Simulation summary

Formula & Symmetry & Case & Theory & Remark & Result \\
\hline
L12 CrPt3 & - & point defect Ge(Cr), 1/8 substitution & HSEsol & doubtful: the cells may be in different spin or electronic states, so their differences needn't come from the stated change & density of states within about 0.4 eV of the Fermi level 0.739 states/eV per atom; spin polarisation near the Fermi level 33.60 %; net spin moment of the cell 23.38 μB \\
In2Sb2TeS5 & No. 8 & - & r²SCAN+D3(BJ) & doubtful & hole mass (harmonic mean over directions) 0.660 m_e \\